Simulation summary

## orthorhombic GaAlN₂ (Pmmn)
vdW-DF-C09 results
theoretical energy gap: 1.86 eV

## tetragonal AgY₂ScC (P4/mmm), using the MgY₂ScC cell parameters
DFT-HSE06 results
theoretical energy gap: 0.00 eV

## α-zinc pyrovanadate, ε_[001] = -1.5%, uniaxial
DFT-PBEsol results
theoretical energy gap: 2.44 eV

## 1T-zirconium(IV) telluride (P3̄m1), ε = +3% along [112̄0], all other strain components zero
rVV10 results
theoretical energy gap: 0.00 eV

## tetragonal Cu₃Ir (I4/mmm)
DFT-HSE06 results
theoretical energy gap: 0.00 eV

## cubic LiZrCu₄ (F4̄3m), [110]–[001] shear strain: +3%
MS-PBEl results
theoretical energy gap: 0.00 eV

## rhombohedral CdZnIn₄O₈ (R3m)
N12-SX results
theoretical energy gap: 2.14 eV

## infinite-layer SrCuO₂, ε_[100] = +1.5%, uniaxial
r2SCAN+D3(BJ) results
theoretical energy gap: 0.00 eV
observed: unstrained SrCuO2 (phase not stated): optical gap 1.8 eV